{"compound": "Ca2TiMnO6", "space_group": "Fm-3m", "method": "PBE+U", "remark": "not the ground state", "net magnetic moment μ [Bohr magnetons per atom]": 0.30}
{"compound": "trigonal PtNiCo3", "space_group": "P3m1, No. 156", "method": "AM05", "net magnetic moment μ [Bohr magnetons per atom]": 1.26}